First-principles data

| crystal | symmetry | system | functional | remark | ΔH_f [eV/atom] | experimental value |
|---|---|---|---|---|---|---|
| TaAsCl | P6̄m2 | P6̄m2 atomic arrangement with 0% mixed pairs | DFT (PBE) | doubtful: it includes the strain energy of another functional's geometry | -0.48 | - |
| LaPd2As2 | P4/mmm | - | PW91 | - | -0.84 | - |
| VZrN₂Cl | F222 | - | DFT (r2SCAN) | - | -1.14 | - |
| GeSe | Ibam | - | PET-OMAD-S (machine-learned potential) | doubtful: it includes the strain energy of another functional's geometry | -0.14 | GeSe (Pnma): formation enthalpy = -50.3 kJ/mol (298.15 K, fluorine combustion calorimetry) |